Calculated properties

GdIr$_{3}$Pt$_{2}$ (space group Cmmm) / HSE / calculated band-gap energy: 0.00 eV
KGaH$_{2}$ (space group Cmcm) / RS-DDH / calculated E$_{g}$^dir: 2.150 eV
LaBiO$_{4}$ (space group C2/c) / GGA-PBEsol / m$_{e}$*: 0.37 m0
AlVO$_{4}$ (space group F$\bar{4}$3m), biaxially strained by -1% in the (001) plane / r²SCAN / calculated band-gap energy: 3.75 eV
La$_{2}$W$_{4}$PbSiGe$_{2}$C$_{2}$ (space group I4mm) / HSE / N(E) within ~0.4 eV of E$_{F}$: 0.325 states/eV per atom / G$_{VRH}$: 103.2 GPa / isotropic Young's modulus in the Voigt–Reuss–Hill (VRH) scheme: 257.4 GPa / stiffness matrix element C11: 351.1 GPa / stiffness matrix element C12: 123.4 GPa / stiffness matrix element C13: 90.55 GPa
Na$_{2}$ScO$_{6}$Br (space group R$\bar{3}$) / rVV10 / orientationally averaged effective hole mass (harmonic average): 4.448 m0 / G$_{VRH}$: 67.40 GPa / isotropic Young's modulus in the Voigt–Reuss–Hill (VRH) scheme: 169.1 GPa / stiffness matrix element C11: 219.2 GPa / stiffness matrix element C12: 68.39 GPa
GeSi3 (space group P-4m2), at 1 GPa / revPBE0 / calculated band-gap energy: 1.58 eV
Pd$_{3}$SeS$_{5}$ (space group P3m1) / rVV10 (remark: without LO-TO splitting) / highest Γ-point phonon frequency: 299 cm-1
Sc$_{2}$InY$_{2}$N$_{5}$ (space group C2/m) / optB88-vdW / orientationally averaged effective hole mass (harmonic average): 0.554 m0
NbW$_{5}$V$_{2}$ (space group I4/mmm) / r2SCAN+SOC / calculated band-gap energy: 0.00 eV
HfTaVSi6 (space group P2) / BEEF-vdW / N(E) within ~0.2 eV of E$_{F}$: 0.273 states/eV per atom
Sc3HfSn2N2 (space group P3m1) / MACE-MPA-0 (machine-learned potential) / mean atomic volume: 17.1 Å3/atom